DFT results

DFT-r2SCAN predicts that KAuCl2 [C2/m] has an electron effective mass m* of 0.69 m₀.

DFT-PBEsol predicts that K2InGaTe4 [I-4] has an electron effective mass m* of 0.23 m₀.